First-principles data

PtPdZn4 in C2/m, (100) surface, 12.2 Å film
functional: HSE06
average DOS within approximately ±0.2 eV of the Fermi level: 0.213 states/eV per atom

trigonal HfSTe in P3m1, two-dimensional structure, 1L
functional: LDA
average DOS within approximately ±0.2 eV of the Fermi level: 0.210 states/eV per atom

orthorhombic Au<sub>2</sub>Ag<sub>6</sub>Sb (010) in Immm, 17.4 Å thick
functional: r2SCAN+rVV10
average DOS within approximately ±0.2 eV of the Fermi level: 0.304 states/eV per atom

Rh2Ni3 in Immm, (001) surface, 12.8 Å film
functional: HSE06
average DOS within approximately ±0.2 eV of the Fermi level: 0.381 states/eV per atom
spin polarisation near the Fermi level: -48.37 %
maximum site-projected spin moment: 1.268 Bohr magnetons

trigonal Zr<sub>4</sub>CN<sub>3</sub> (11-20) in P-3m1, 6.4 Å thick
functional: PBEsol
average DOS within approximately ±0.2 eV of the Fermi level: 0.666 states/eV per atom

tetragonal ZrNiSi (001) in P4/nmm, 12.7 Å thick
functional: r2SCAN
average DOS within approximately ±0.2 eV of the Fermi level: 0.508 states/eV per atom

trigonal SrLa<sub>2</sub> (10-11) in P-3m1, 15.5 Å thick
functional: vdW-DF-C09
average DOS within approximately ±0.2 eV of the Fermi level: 1.509 states/eV per atom

hexagonal TaRh<sub>3</sub> (10-10) in P6<sub>3</sub>/mmc, 9.5 Å thick
functional: r2SCAN
remark: doubtful
average DOS within approximately ±0.2 eV of the Fermi level: 0.747 states/eV per atom

SrAu<sub>5</sub>Zn, slab cut parallel to the (100) plane, around 11 angstroms thick, outermost gold swapped out for platinum
functional: r2SCAN
remark: doubtful
average DOS within approximately ±0.2 eV of the Fermi level: 0.307 states/eV per atom

hexagonal Ag<sub>5</sub>Se (10-10) in P-62m, 17.5 Å thick
functional: HSE06
average DOS within approximately ±0.2 eV of the Fermi level: 0.213 states/eV per atom

trigonal Pt<sub>3</sub>Cu<sub>2</sub> in P-3m1
functional: BEEF-vdW
average DOS within approximately ±0.2 eV of the Fermi level: 0.770 states/eV per atom

Heusler ScCu2Ga in Fm-3m, (110) surface, 10.8 Å film
functional: HSE06
average DOS within approximately ±0.2 eV of the Fermi level: 0.363 states/eV per atom

orthorhombic Sc<sub>2</sub>Ru<sub>3</sub>Al in Cmmm
functional: r2SCAN+SOC
average DOS within approximately ±0.2 eV of the Fermi level: 0.788 states/eV per atom

hexagonal La<sub>6</sub>AlTe<sub>2</sub> (10-10) in P-62m, 22.4 Å thick
functional: HISS
average DOS within approximately ±0.2 eV of the Fermi level: 0.986 states/eV per atom

LaRhPdP<sub>2</sub>, slab cut parallel to the (100) plane, ~8 Å thick, indexed on the ordered crystal's axes, outermost La replaced by Y
functional: r2SCAN
average DOS within approximately ±0.2 eV of the Fermi level: 0.554 states/eV per atom

tetragonal Ba<sub>2</sub>ScO<sub>4</sub> (100) in I4/mmm, 8.3 Å thick
functional: PBEsol
average DOS within approximately ±0.2 eV of the Fermi level: 1.077 states/eV per atom

FeNi5 in P4/mmm, (110) surface, 6.9 Å film
functional: PBEsol
average DOS within approximately ±0.2 eV of the Fermi level: 1.368 states/eV per atom
spin polarisation near the Fermi level: -77.49 %
maximum site-projected spin moment: 2.991 Bohr magnetons

orthorhombic Ag<sub>2</sub>In (100) in Pnma, 11.9 Å thick
functional: rev-vdW-DF2
remark: doubtful
average DOS within approximately ±0.2 eV of the Fermi level: 0.362 states/eV per atom

hexagonal BaGaAl (11-20) in P-6m2, 8.9 Å thick
functional: SCAN+rVV10
remark: doubtful
average DOS within approximately ±0.2 eV of the Fermi level: 0.531 states/eV per atom

VGe2 in I4/mmm
functional: optPBE-vdW
average DOS within approximately ±0.2 eV of the Fermi level: 0.435 states/eV per atom
average Fermi velocity: 4.770 10⁵ m/s

monoclinic W<sub>2</sub>Mo<sub>8</sub>Cr (100) in C2/m, 15.3 Å thick
functional: r2SCAN
average DOS within approximately ±0.2 eV of the Fermi level: 0.714 states/eV per atom

hexagonal close-packed barium
functional: HSE06
average DOS within approximately ±0.2 eV of the Fermi level: 1.325 states/eV per atom
average Fermi velocity: 2.976 10⁵ m/s

YPtP in P-6m2, (11-20) surface, 8.2 Å film
functional: PBEsol
average DOS within approximately ±0.2 eV of the Fermi level: 0.384 states/eV per atom

orthorhombic Sc<sub>5</sub>TiIn<sub>6</sub> (001) in Immm, 19.9 Å thick
functional: HSE06
average DOS within approximately ±0.2 eV of the Fermi level: 0.424 states/eV per atom
spin polarisation near the Fermi level: 19.43 %
maximum site-projected spin moment: 1.567 Bohr magnetons